First-principles data

r2SCAN gives TmPO4 (I41/amd) (at 300 K) an a-axis phonon thermal conductivity κ_ph of 15 W/m·K, a lattice thermal conductivity κ_l in the b direction of 15 W/m·K and a lattice thermal conductivity along the c axis of 19 W/m·K.
r2SCAN predicts that LaNbO4 (P2/c) has a frequency ω of the strongest infrared-active mode of 638 cm-1, a maximum IR mode intensity of 1663 km/mol, a total infrared intensity of 6998 km/mol and a maximum polar-mode LO frequency ω_LO of 825 cm-1.
r2SCAN+U predicts that cubic KMnF3 has a shortest Mn–F distance of 2.10 angstrom and a shortest K–F distance of 2.97 angstrom.
PBEsol + SOC predicts that LuPtIn (P-62m) has a T_c (μ* = 0.10) of 0.97 K and a T_c (μ* = 0.16) of 0.24 K.
r2SCAN gives LiSrGaN2 (C2/m) (at 600 K) a median MFP of heat-carrying phonons of 17 nm, a median speed of heat-carrying phonons of 3.2 km s⁻¹ and a κ-weighted median phonon relaxation time of 4.5 ps.
r2SCAN predicts that IrPSe (Pca21) (at 300 K) has a third-order anharmonic force in classically sampled thermal configurations as a percent of the harmonic force of 9, a percent of heat-carrying phonon scattering due to four-phonon processes of 2 and a Wigner coherence term as a percentage of total κ_L of 0.00.
r2SCAN gives CaTi2SnO6 (Amm2) (at 300 K) a frequency at which the normalised accumulated lattice thermal conductivity reaches 50% of 69 cm-1 and a frequency at which the normalised accumulated lattice thermal conductivity reaches 90% of 355 cm-1.
r2SCAN + SOC gives positive charge carriers (holes) in AgBi2CuO2Se2 (P-4m2) (remark: The undoped crystal's own electrons and holes change the coefficient by 10 μV/K or more up to 10¹⁹ per cm³ at 600 K and up to 10²⁰ at 900 K, and the second set's often at heavier doping and lower temperature too. Those values, of which some even have their sign reversed, hang on the gap, and on giving electrons and holes the same relaxation time. r2SCAN usually makes a gap too narrow. HSE06 gives these bands a gap of 0.83 eV) a highest power factor normalised by the relaxation time at room temperature of 26 ×10¹⁰ W/(m K² s), a highest power factor normalised by the relaxation time at 600 K of 49 ×10¹⁰ W/(m K² s) and a highest power factor normalised by the relaxation time at 900 K of 60 ×10¹⁰ W/(m K² s).
r2SCAN + SOC gives K2NaGaP2 (Ibam) an a-axis Seebeck coefficient α_a (undoped, T = 900 K) of -234 μV/K, a Seebeck tensor component S_bb at 900 K without doping of -913 μV/K and an intrinsic c-axis thermopower at 900 K of -764 μV/K.
HSE06 predicts that CuVO(SeO3)2 (P21/c) has an electronic part of the relative permittivity (ε_el) of 3.72, a refractive index of 1.93, a linear birefringence of 0.205, a normal-incidence reflectivity from ε_∞ of 0.101 and a clamped-ion polarisability of 16.3 Å³ per formula unit.
r2SCAN + SOC gives holes in BaLa2O4 (Pnma) (remark: The holes are so heavy that they may hop rather than move in bands, which the calculation assumes) a thermoelectric power at 600 K and a carrier density of 1e+18 cm⁻³ of 784 μV/K, a thermoelectric power at 600 K and a carrier density of 1e+19 cm⁻³ of 586 μV/K, a thermoelectric power at 600 K and a carrier density of 1e+20 cm⁻³ of 388 μV/K and a thermoelectric power at 600 K and a carrier density of 1e+21 cm⁻³ of 196 μV/K.
r2SCAN gives half-Heusler LiCdAs a F_vib(50 K) of 31 meV/atom, a F_vib(100 K) of 27 meV/atom, a F_vib(200 K) of 7 meV/atom, a F_vib(298 K) of -24 meV/atom, a F_vib(600 K) of -161 meV/atom and a F_vib(1000 K) of -401 meV/atom.
r2SCAN predicts that α-AlF3 (R-3c) has a low-frequency dielectric constant of 4.8. In the lab, AlF3 (R-3c) shows a static permittivity of 6.
r2SCAN+U predicts that MgFeGaO4 (Imma) (at 300 K) has an a-axis phonon thermal conductivity κ_ph of 21 W/m·K, a lattice thermal conductivity κ_l in the b direction of 21 W/m·K and a lattice thermal conductivity along the c axis of 22 W/m·K.
r2SCAN predicts that LaInO3 (P63cm) (remark: signs depend on the cell's orientation) has a nonlinear optical coefficient d33 of 0.49 pm/V and a nonlinear optical coefficient d31 of -0.49 pm/V.
HSE06 + SOC predicts that n-type carriers in ScAsS3 (Pnma) has a highest power factor normalised by the relaxation time at room temperature of 24 ×10¹⁰ W/(m K² s), a highest power factor normalised by the relaxation time at 600 K of 36 ×10¹⁰ W/(m K² s) and a highest power factor normalised by the relaxation time at 900 K of 44 ×10¹⁰ W/(m K² s).